compound & symmetry & system & method & remark & result \\
\hline
MoOCl4* dissociation to MoCl4* + O* on NH/Mo(321) with 10.8 NH species/nm² & - & 1.11 nm² cell & optB88-vdW//rev-vdW-DF2 & the same calculation in rev-vdW-DF2 missed its lab check on clean surfaces' barriers; the layer rearranges into a higher form than its reference, and a lower one may exist; only an estimate, as no saddle converged; the clean surface's value is doubtful & energy of the transition state less that on the clean surface, both relative to the gas 3.31 eV \\
HZO & Cmmm & Ag dopant on a Hf site & HSE06 & less sure for a partly filled d or f shell; the host's gap may be too narrow & transition level above valence band (-1/-2) 1.65 eV; transition level below conduction band (-1/-2) 3.70 eV; transition level above valence band (-2/-3) 2.55 eV; transition level below conduction band (-2/-3) 2.80 eV \\
beta-silicon carbide & - & Cu dopant on a Si site, 3C polytype, charge -1, spin 1, about C3v symmetry, nucleus: C with 4 Si at 1.88 to 1.90 Å, 4.77 Å from the atom with the most spin, mean of 6 alike & DD-PBE0 on HSE06 geometries & - & isotropic ¹³C hyperfine coupling a 6.47 MHz; axial ¹³C hyperfine coupling b (A∥ = a + 2b) 1.70 MHz; net spin on the atom (in its Voronoi cell) 0.030 electrons \\
perovskite BaTiO3/BaSnO3 (110) superlattice & - & 1 and 1 cation planes in turn, stress-free, space group P4mm, pseudocubic axes a ≤ b, single domain at 0 K and fixed strain & LDA & the same calculation in r2SCAN+rVV10 missed its lab check & permittivity between fields of ±1 MV/cm (normal to the layers) 29.8; polarization induced by 1 MV/cm (normal to the layers) 2.55 μC/cm²; energy density stored at 1 MV/cm (normal to the layers) 1.28 J/cm³ \\
HfO2/SiO2 gate stack on Si0.5Ge0.5(001) biaxially strained to Si & - & O atom (bonded to 2 Si at 1.62 to 1.64 Å with an angle of 150°; 2.0 Å from the defect's centre; at the Si0.5Ge0.5/SiO2 interface at the channel's lower face) at a Si dangling bond (backed by one Ge, one O and one Si) with added F (charge 0; 0.2 Å into the amorphous SiO2 from the Si0.5Ge0.5/SiO2 interface at the channel's lower face) in a stack & HSE06 ΔSCF & atoms' shifts narrowly missed their lab check; one small model of the interface; the alloy is an ordered stand-in & core-level O 1s binding-energy shift (relative to the mean line inside the amorphous SiO2 on the channel's upper face without the defect) -1.11 eV \\
baddeleyite-type hafnium oxide & - & O vacancy neighboring a Ba dopant on a Hf site, on the O site with 3 Hf neighbours at a mean 2.08 Å, net spin 1 μB at charge -1 and 0 μB at charge -2 & HSE06 & such barriers missed their lab check, and real ones can be far lower & classical capture barrier from the configuration-coordinate curves (electron capture at charge -1) 0.03 eV; Marcus capture barrier (electron capture at charge -1) 0.04 eV \\
amorphous form of In2O3 & - & In atom (bonded to 6 O at 2.14 to 2.27 Å), defect-free, quenched sample 7 & LAK on r2SCAN geometries & such values missed their lab check, which had only other elements; a learned potential made the glass & quadrupole coupling C_Q of ¹¹⁵In 119 MHz \\
C & P63/mmc & graphitic structure, in shear on (10-10) along [-12-10], other stresses relaxed & r2SCAN+rVV10 & past the first instability in r2SCAN+rVV10 & strain energy (at 35% shear strain) 1309.0 meV/atom; strain energy (at 38.5% shear strain) 1509.1 meV/atom \\
first intermediate in the aqueous cleavage of the Si-N bond of Si(NH2)2-NH in the ring Si(NH2)2NH(SiH2NH)3 (a cluster model of silicon nitride) by water (helped by H3PO4) & - & 3 further explicit waters, etchant at 1 mol/L, associative path; at this point: adduct & B3LYP-D4/C-PCM & - & Si-N distance (bond to the leaving group) 1.796 Å; Si-O distance (new bond) 1.811 Å; angle between the new bond and the bond to the leaving group 94 degrees \\
hafnon (hafnium silicate) & - & O vacancy neighboring a Si-on-Hf antisite defect, charge +2, atom: Hf with 7 O at 2.01 to 2.43 Å, 2.2 Å from the defect & r2SCAN ΔSCF & such values missed their lab check, which had only other elements; the frozen core may make Hf's shifts 10 to 20% too large & core-level Hf 4f binding-energy shift (relative to the perfect crystal) 0.91 eV; initial-state part of the Hf 4f shift (relative to the perfect crystal) 0.90 eV; final-state (screening) part of the Hf 4f shift (relative to the perfect crystal) 0.01 eV \\
zinc-blende GaP & F-43m & Sn on P's site, net spin 1 μB at charge 0 and 0 μB at charge -1 & r2SCAN + one-dimensional multiphonon theory with HSE06 coupling & from an extrapolated curve; other routes probably dominate; such values missed their lab check badly, and real capture can be far faster & direct multiphonon capture cross-section at 300 K (hole capture at charge -1) 1.4e-14 cm² \\
amorphous oxide of Ga and Zn in the atomic ratio 1:5 & - & Zn atom (bonded to 3 O; 2.90 Å from the defect) at interstitial H (charge -1; as a hydroxyl; nearest metals Zn at 2.4 Å, Zn at 2.5 Å, Zn at 2.5 Å, Zn at 2.6 Å and Ga at 2.8 Å) & r2SCAN & such values missed their lab check; a learned potential made the glass; metals trap two of the electrons, and in HSE06 such forms are almost never as stable as charge +1; includes a lasting rearrangement of the glass & quadrupole coupling C_Q of ⁶⁷Zn 53.8 MHz; field-gradient asymmetry η 0.09 \\